DFT results

When the gas-phase adduct of SiCl2(OH)2 with H2O preceding protonolysis to SiCl(OH)3 and HCl (singlet spin state) is calculated with ωB97X-D3(BJ), the distance between the Si and Cl atoms whose bond is broken in the reaction is 2.04 Å, the Si-Cl MBO (bond broken on reaction) is 1.19, the distance between the H and O atoms whose bond is broken in the reaction is 0.97 Å, the H-O MBO (bond broken on reaction) is 0.98, the Si-O internuclear distance for the bond formed in going from reactants to products is 3.43 Å and the Mayer bond index of the Si-O bond that the reaction creates is 0.02.